DFT results

orthorhombic Nb₇B₆C₃(101) surface [Cmmm, No. 65] was studied in r2SCAN meta-GGA, where its work function equals 3.95 eV. Within r2SCAN meta-GGA, a gallium interstitial defect in orthorhombic Ni₇Pt₃ [Pmm2, No. 25] (remark: with one Pt atom pushed out of its site) is found to have a volume that one added Ga atom takes up of 19.7 Å³. Within r2SCAN meta-GGA, orthorhombic La₂Ir₂Cu [Immm, No. 71] is found to have a shear modulus of 24 GPa and a Young's modulus of 66 GPa. Within r2SCAN+rVV10, NP-LaPtSn is found to have an energy of formation of -1.15 eV per atom. A nitrogen interstitial in monoclinic Zr₅N₆ [C2/m, No. 12] was studied in r2SCAN meta-GGA, where its binding energy of one added N atom equals -2.33 eV, its volume that one added N atom takes up equals 6.7 Å³ and its change of the cell's net moment with one N atom added equals 0.00 μB. Within r2SCAN meta-GGA, a neutral nitrogen vacancy in rhombohedral ordered Hf₀.₈Zr₀.₂N [R3̄m, No. 166] is found to have a change of the net moment by a vacancy of 0.00 μB. monoclinic CuCdAlTe₃ [Cm, No. 8] was studied in r2SCAN+rVV10, where its density equals 5.52 g/cm³, its energy above competing phases equals 16 meV/atom and its cohesive energy equals 3.19 eV/atom. orthorhombic SrNi₅As₃ [Cmcm, No. 63] was studied in r2SCAN meta-GGA, where its density equals 7.51 g/cm³, its energy above competing phases equals -63 meV/atom, its cohesive energy equals 4.28 eV/atom and its states at Fermi level equals 0.51 per eV per atom.